Computed values

formula	symmetry	case	functional	result
intermetallic NbW	Cmmm, No. 65	(010) surface plane, 11.3 Å film	GGA-PBEsol	specific surface energy 2.93 J/m²
SnGe<sub>3</sub>F<sub>8</sub>	C2, No. 5	-	GGA-PBEsol	electron effective mass m* 0.86 m_0
intermetallic IrCuAl<sub>4</sub>	R-3m, No. 166	neutral copper-site vacancy, 24-atom cell, from the pure elements	r²SCAN	formation energy E<sub>f</sub> 1.46 eV
WTi<sub>4</sub>C<sub>5</sub> (tungsten titanium carbide)	R-3m, No. 166	titanium-site niobium (site 2 of 2), 25% Nb	LDA	DOS within ~0.4 eV of E<sub>F</sub> 0.320 states/eV per atom